With r2SCAN meta-GGA, we obtain for AuPd4Te (space group No. 65) an electrons per atom (filled shells, Te 5p) of 3.9 and a band centre from the Fermi level (filled shells, Te 5p) of -5.07 eV.
With r2SCAN+rVV10, we obtain for trigonal Gd<sub>2</sub>H<sub>2</sub>I<sub>3</sub>Br (space group P3m1) a distance to the next valence band of its spin of 0.14 eV.
Calculations on Na4Ca2SnP4 (space group Cc) with r2SCAN+rVV10 yield a nearest neighbours (Sn–P) of 2.47 Å, a nearest neighbours (Na–P) of 2.78 Å and a nearest neighbours (Ca–P) of 2.88 Å.
With r2SCAN meta-GGA, we obtain for monoclinic RbInCr<sub>2</sub>O<sub>8</sub> (space group C2/m) a field gradient Vzz (Rb) of -5.08 ×10²¹ V/m², a field gradient's asymmetry (Rb) of 0.19, a quadrupole coupling size (Rb) of 16.4 MHz, a highest NQR line (Rb) of 8.25 MHz, a field gradient Vzz (In) of 1.15 ×10²¹ V/m² and a field gradient's asymmetry (In) of 0.79.
Calculations on monoclinic Co<sub>2</sub>VSe<sub>4</sub> (space group C2/m) with r2SCAN meta-GGA yield a resistivity times mean free path along worst axis of 64.9 ×10⁻¹⁶ Ω m² and a spin polarisation of current of 99 %.
With r2SCAN meta-GGA, we obtain for hexagonal TaCoGa (space group P-6m2) a nearest neighbours (Co–Ga) of 2.40 Å and a nearest neighbours (Ta–Co) of 2.78 Å.
With r2SCAN+rVV10, we obtain for C6H5O3PSn (space group Cc) an electrons per atom (filled shells, C 2p) of 2.9, a band centre from the valence band top (filled shells, C 2p) of -4.28 eV, an electrons per atom (filled shells, P 3p) of 1.3, a band centre from the valence band top (filled shells, P 3p) of -5.66 eV, an electrons per atom (filled shells, O 2p) of 5.0 and a band centre from the valence band top (filled shells, O 2p) of -3.41 eV.
Calculations on monoclinic YSc<sub>2</sub>In<sub>3</sub>Se<sub>6</sub> (space group C2/m) with HSE06 hybrid DFT yield a calculated least direct gap of 1.25 eV and a calculated band gap with spin-orbit coupling of 0.71 eV.